DFT results

## Ag3PSe4 in Pmn2_1, #31, silicon replacing selenium (SiSe) (site 1 of 3), 6.25% Si-doped
GGA-PBEsol results
theoretical widest gap near the Fermi level: 0.312 eV
theoretical gap between filled and empty levels: 0.312 eV